Computed values

crystal	symmetry	method	energy of mixing from HfSiO4 and TiSiO4 in the I41/amd structure [meV/atom]
ordered Hf₀.₅Ti₀.₅SiO₄	I-4m2, no. 119	PET-OMat-S+D3(BJ) (machine-learned potential)	16.03